Zr<sub>3</sub>GeC (Cmcm, #63)
functional: r2SCAN
line resistivity at 8 nm linewidth and 300 K (square cross-section, r2SCAN with any spin-orbit coupling correction): 26.1 micro-ohm cm
τ<sub>Drude</sub> (300 K, r2SCAN, SOC-corrected where applicable): 10.8 fs
electrical resistivity due to phonon scattering at 77 K in the Ziman approximation, using r2SCAN with any correction for spin-orbit interaction: 3.93 micro-ohm cm
ω<sub>p</sub> (r2SCAN + SOC correction, if any): 3.83 eV
d ln ρ<sub>e</sub>-ph/dT at T = 300 K (r2SCAN, SOC-corrected where applicable): 0.388 % per K
ρ<sub>max</sub>/ρ<sub>min</sub> over directions (r2SCAN, SOC-corrected where applicable): 2.75

Ba<sub>3</sub>Zn<sub>2</sub>Sb<sub>4</sub> (C2/m, #12), (001) surface
functional: r2SCAN+rVV10
surface energy σ: 0.61 J/m^2

Na<sub>2</sub>BaF<sub>4</sub> (Pnma, #62), without spin polarization
functional: r2SCAN
heat of formation: -3.40 eV/atom

SrIn<sub>2</sub> (P6<sub>3</sub>/mmc, #194)
functional: phonons alone in r2SCAN, at 300 K
r2SCAN electron mean free path at 300 K: 32.5 nm

YAu<sub>6</sub>Si<sub>2</sub> (P4/mmm, #123), (112) surface
functional: r2SCAN
work function Φ: 4.71 eV

NbNi<sub>5</sub>Cu<sub>2</sub> (I4/mmm, #139)
functional: anisotropic Eliashberg theory in PBEsol
T<sub>c</sub> obtained by solving the anisotropic Eliashberg equations: 0.0 K

Mn3Fe3(PO4)4 (P-1)
functional: time-dependent r2SCAN
main peak position of the TDDFT energy-loss function: 24.4 eV

NpRh<sub>4</sub>Zn<sub>3</sub> (P4/mmm, #123)
functional: r2SCAN
computed band gap: 0.00 eV